Within crystal optics for second-harmonic generation (r2SCAN's bands, shifted to HSE06's gap), LiPb2NbO5 (space group P4mm) (wavelength: 1064) is found to have a Δn(1064 nm) of 0.025.